DFT results

According to DFT (r2SCAN), ZnIn2SnO6 (space group R3) (-1.2% uniaxial strain along [0001]) has a static relative permittivity of 13.1.

At the DFT-PBEsol level, BaAuSi2P3 (space group P2_1/m, #11) shows a static relative permittivity of 17.7.

According to DFT (LDA), BaSrO4 (space group Cmmm, #65) (-1% biaxial strain in the (100) plane) has a static relative permittivity of 20.9.

At the DFT (r2SCAN) level, MgBeZn2O4 (space group P3m1, #156) shows a static relative permittivity of 18.9.

At the DFT-PBEsol level, Zr3GeO8 (space group I-42m, #121) (+1.5% shear strain between [001] and [110]) shows a static relative permittivity of 24.4.

At the DFT (r2SCAN) level, PbMg3TeSSe2 (space group Cm, #8) shows a static relative permittivity of 9.5.

According to DFT-PBEsol, K4CaSnSe2Te2 (space group Pm, #6) (on the lattice of K4SnPbSe2Te2) (remark: doubtful) has a static relative permittivity of 9.7.

According to DFT (r2SCAN), BaHfN2 (space group P4/nmm) has a static relative permittivity of 27.7.

At the r2SCAN+D3(BJ)-ATM level, Ba2CdTeO6 (space group R-3, #148) shows a static relative permittivity of 16.6.

At the DFT-PBEsol level, Ca6SeSTe4 (space group C2/m) shows a static relative permittivity of 12.8.

At the r2SCAN+D3(BJ) level, CaY2O4 (space group Fd-3m, #227) shows a static relative permittivity of 12.3.

At the DFT (r2SCAN) level, Sr2CaWO6 (space group C2/m, #12) shows a static relative permittivity of 23.9.

According to DFT (r2SCAN), Ag2CuTaTe4 (space group P-42m, #111) has a static relative permittivity of 7.5.

According to r2SCAN+D3(BJ), Zn5S4Te (space group I-4m2, #119) has a static relative permittivity of 9.0.

According to DFT (r2SCAN), Ag2PbO2 (space group C2/c, #15) has a static relative permittivity of 12.0.

According to DFT (r2SCAN), CaIn2TiO6 (space group R3, #146) (at 9 GPa) has a static relative permittivity of 14.8.

At the DFT (r2SCAN) level, SrH4O2BrCl (space group Cm, #8) shows a static relative permittivity of 4.8.

According to DFT-PBEsol, Li2Be2PSb (space group P4mm, #99) (remark: doubtful) has a static relative permittivity of 17.0.

According to DFT (r2SCAN), SrZrF6 (space group Cmme, #67) (on the lattice of BaZrF6) has a static relative permittivity of 14.9.

According to r2SCAN+D3(BJ), RbHS (space group R3m) (at 3 GPa) has a static relative permittivity of 5.5.

At the DFT-PBEsol level, CaInAlTe4 (space group P4/nbm, #125) (remark: doubtful) shows a static relative permittivity of 16.1.

According to DFT-PBEsol, GaVO4 (space group Cmcm) has a static relative permittivity of 10.8.

At the DFT-PBEsol level, B4N3P (space group Cm, #8) (remark: doubtful) shows a static relative permittivity of 9.0.

At the DFT-PBEsol level, MgCdZn2Te2Se2 (space group C2, #5) (remark: doubtful) shows a static relative permittivity of 10.4.

At the DFT-PBEsol level, BaNiF6 (space group R-3m, #166) (+1% uniaxial strain along [1-100]) shows a static relative permittivity of 9.6.

According to DFT-PBEsol, Li6SbAs (space group P4/nmm, #129) (2 + 2 superlattice) (remark: doubtful) has a static relative permittivity of 21.5.

At the DFT (r2SCAN) level, NaLiBe2P2 (space group P-3m1) shows a static relative permittivity of 12.7.

At the r2SCAN+D3(BJ) level, Al5N3O3 (space group Pmm2) shows a static relative permittivity of 6.7.

At the DFT-PBEsol level, 8H-SiC (space group P6_3mc, #186) (+3% uniaxial strain along [1-100]) shows a static relative permittivity of 10.7. Experimentally, unstrained SiC (6H, P63mc) has a static permittivity of 9.7.

According to DFT-PBEsol, Li2LaYTe4 (space group P2/m) (remark: doubtful) has a static relative permittivity of 20.7.

According to r2SCAN+D3(BJ)-ATM, CsLiGeF6 (space group P312, #149) has a static relative permittivity of 5.2.

At the DFT (r2SCAN) level, Mg2Cd3S5 (space group Imm2) (-1% biaxial strain in the (100) plane) shows a static relative permittivity of 7.7.